Simulation summary

compound, symmetry, method, theoretical direct gap Eg^dir [eV]
Mg4SnO5, #5, r²SCAN+rVV10, 0.65
LaTiSbS6, #11, r²SCAN+rVV10, 0.87